DFT results

Crystal  System  Functional  Result
gaseous AlF3(OMe2)  name: (dimethyl ether)trifluoroaluminium  ωB97X-D3(BJ)  Al(center)–F(ligand) distance 1.661 Å; Al–O interatomic distance 1.902 Å; smallest angle subtended at aluminum by two bonded fluorine atoms 116 deg; max. bond angle F-Al-F 119 deg; smallest angle between Al–F and Al–O bonds at the same Al atom 100 deg; widest F–Al–O angle 101 deg
reactant complex (RC) for the ligand-exchange reaction MoF6 + AlI3 → MoF5I + AlFI2 in the gas phase  spin-zero state  ωB97X-D3(BJ)  d(Al–F) for the bond formed by the reaction 1.96 Å; Al–F Mayer BO (bond made in the reaction) 0.34
complex of WH(O)F3 with AlH2F formed when WOF4 and AlH3 exchange ligands in the gas phase  spin-zero state  ωB97X-V  d(Al–F) for the bond formed by the reaction 1.78 Å; Al–F Mayer BO (bond made in the reaction) 0.68
gaseous AlFBr⁻  singlet, anion of: bromofluoroaluminium  ωB97X-D3(BJ)  Al–F interatomic distance 1.719 Å; Al–Br interatomic distance 2.504 Å; Br-Al-F bond angle 98 deg
complex of RuOClF3 with AlCl2F formed when RuOF4 and AlCl3 exchange ligands in the gas phase  spin-zero state  ωB97X-D3(BJ)  d(Al–F) for the bond formed by the reaction 1.76 Å; Al–F Mayer BO (bond made in the reaction) 0.69
intermediate in the gas-phase ligand-exchange reaction ZrF4 + AlI3 → ZrF3I + AlFI2  singlet, not on the pathway, new bonds present alongside those to be cleaved  ωB97X-D3(BJ)  d(Al–F) for the bond formed by the reaction 1.75 Å; Al–F Mayer BO (bond made in the reaction) 0.75
an intermediate of the gas-phase ligand exchange AlF3 + Al(CH3)2Cl → AlClF2 + Al(CH3)2F  singlet, with both the old and the new bonds  ωB97X-D3(BJ)  d(Al–F) for the bond formed by the reaction 1.85 Å; Al–F Mayer BO (bond made in the reaction) 0.52
reactant complex (RC) for the ligand-exchange reaction TaF5 + Al(CH3)2Cl → TaClF4 + Al(CH3)2F in the gas phase  spin-zero state  ωB97X-D3(BJ)  d(Al–F) for the bond formed by the reaction 1.80 Å; Al–F Mayer BO (bond made in the reaction) 0.60
product complex of the gas-phase ligand exchange TiF4 + Al(N(CH3)2)3 → Ti(N(CH3)2)F3 + Al(N(CH3)2)2F  spin-zero state  ωB97X-D3(BJ)  d(Al–F) for the bond formed by the reaction 1.67 Å; Al–F Mayer BO (bond made in the reaction) 1.04
gaseous AlFBr2⁻  doublet, anion of: dibromofluoroaluminium  ωB97X-D3(BJ)  Al–F interatomic distance 1.695 Å; Al(center)–Br(ligand) distance 2.370 Å; angle Br-Al-Br 107 deg; Br-Al-F bond angle 107 deg
gaseous AlFBr2⁺  doublet, cation of: dibromofluoroaluminium  ωB97X-D3(BJ)  Al–F interatomic distance 1.606 Å; Al(center)–Br(ligand) distance 2.255 Å; angle Br-Al-Br 83 deg; Br-Al-F bond angle 139 deg
an intermediate of the gas-phase ligand exchange WOF4 + AlCl3 → WOClF3 + AlCl2F  singlet, with both the old and the new bonds  ωB97X-D3(BJ)  d(Al–F) for the bond formed by the reaction 1.74 Å; Al–F Mayer BO (bond made in the reaction) 0.75